With r2SCAN+rVV10 with HSE06 band edges, we obtain for fluorine at the oxygen position in C<sub>6</sub>H<sub>4</sub>CsNO<sub>3</sub> (space group No. 14) (atomic position 4e: 0.14, 0.49, 0.16) a transition level above valence band (+1/0) of 1.92 eV and a transition level below conduction band (+1/0) of 1.86 eV.
With DFT-HSE06, we obtain for the complex formed by a substitutional tin dopant and a substitutional aluminum dopant in Ge-I (remark: shallow levels aren't counted) an only stable charge of -1 e.
Calculations on interstitial calcium in CaO<sub>3</sub>Si-walstromite with r2SCAN with HSE06 band edges (remark: further charges may be stable) yield a transition level above valence band (+2/+1) of 4.85 eV, a transition level below conduction band (+2/+1) of 1.74 eV, a transition level above valence band (+1/0) of 6.06 eV and a transition level below conduction band (+1/0) of 0.53 eV.
Calculations on an oxygen–magnesium divacancy in MgO (space group No. 225) with DFT-HSE06 yield a net spin moment (charge +1) of 1 μB, a net spin moment (charge 0) of 0 μB, a net spin moment (charge -1) of 1 μB and a net spin moment (charge -2) of 0 μB.
With r2SCAN+rVV10, we obtain for the (20-1) surface plane of monoclinic AgCuZrTe3 (silver copper zirconium telluride) (space group C2/m, no. 12) (outermost layer Te, subsurface Te and Zr) a tensile surface stress averaged over directions of 0.4 N/m.
Calculations on K on Ga's site in zinc-blende GaAs (space group F-43m) (in the growth that favours it most) with r2SCAN with HSE06 band edges (remark: further charges may be stable) yield a formation energy with Fermi level in mid gap of 3.69 eV.
Calculations on S<sub>4</sub>Y<sub>2</sub>Zn (1 2 1) (space group No. 62) (outermost layer S, subsurface 2 S, from the bulk band edges) with DFT-HSE06 yield an ionization potential of 6.81 eV.
Calculations on a vacant strontium site in P<sub>2</sub>Sr<sub>2</sub>Zn (space group No. 36) (site 4a: 0 0.03 0) with DFT-HSE06 (remark: further charges may be stable) yield a transition level above valence band (+4/+2) of 0.01 eV, a transition level below conduction band (+4/+2) of 1.53 eV, a transition level above valence band (+2/-2) of 0.26 eV and a transition level below conduction band (+2/-2) of 1.29 eV.
With DFT-r2SCAN, we obtain for the (110) surface of CaScO(AsO4) (space group C2/c) (ending in O over CaOAs) an outer atoms move out from slab middle (O) of -0.43 Å.
Calculations on niobium at the zirconium position in CaO<sub>8</sub>TeZr<sub>2</sub> (space group No. 65) with DFT-HSE06 yield a transition level above valence band (+1/-1) of 2.98 eV and a transition level below conduction band (+1/-1) of 0.96 eV.
With r2SCAN with HSE06 band edges, we obtain for magnesium at the aluminum position in AlO<sub>6</sub>TeY (space group No. 163) (remark: further charges may be stable) a unpaired electrons (charge 0) of 1 and a unpaired electrons (charge -1) of 0.00.
Calculations on BaCl<sub>5</sub>Ni (space group No. 71) with r2SCAN+U+rVV10 yield a formation energy of -1.60 eV/atom.
Calculations on interstitial indium in BaIn<sub>2</sub>Se<sub>4</sub> (space group No. 70) with r2SCAN+rVV10 with HSE06 band edges (remark: further charges may be stable) yield an emission width at 300 K (electron capture at charge +3) of 0.56 eV.
Calculations on delta-S<sub>3</sub>Y<sub>2</sub> (0 0 1) (outermost layer S, subsurface Y, from the bulk band edges) with DFT-r2SCAN yield an electron affinity of 3.61 eV.
With DFT-HSE06, we obtain for filled skutterudite P<sub>12</sub>Ru<sub>4</sub>Th (2 1 1) (outermost layer P, subsurface ThRu (out of ThRu<sub>2</sub>) and P, from the bulk band edges) an ionization potential of 4.22 eV.
With DFT-r2SCAN, we obtain for InMg<sub>2</sub>Sc<sub>3</sub> (10-10) (space group No. 164) (outermost layer ScMg, subsurface ScIn) a tensile surface stress averaged over directions of 0.5 N/m.